Formula & Space group & experiment & Theory & Result \\
\hline
orthorhombic SnBr$_{2}$ & Pnma, orthorhombic & band gap = 3.4 eV & HSE & calculated VBM–CBM gap 3.11 eV \\
Pd3Sn2Se2 & R-3m & - & GGA-PBEsol & volumetric mass density 8.64 g/cm3; total density of states (TDOS) at E$_{F}$ 0.64 per eV per atom \\
monoclinic MoZnO$_{4}$ & P2/c, monoclinic & - & an independent-particle absorption spectrum (r²SCAN, shifted to HSE06's gap) & Δn at 589 nm 0.229; n(589 nm) 2.48; calculated optical absorption edge minus bandgap 0.08 eV \\
Cs3K2ThP3 & C2/m & - & r²SCAN & cell volume per atom 39.7 Å³ per atom \\
hexagonal Cu$_{2}$SeS & P$\bar{6}$m2, hexagonal & - & vdW-DF3-opt2 & cell volume per atom 18.5 Å³ per atom \\
Li2Mg6Si3 & Immm & - & r²SCAN & heat of formation -0.08 eV/atom \\
rhombohedral Ti$_{2}$HfScN$_{4}$ & R3m, rhombohedral & - & r²SCAN & magnetic moment 0.00 μB per atom \\
rhombohedral ZnLuPO & R$\bar{3}$m, rhombohedral & - & GW (G0W0 from r²SCAN) & calculated VBM–CBM gap 1.88 eV \\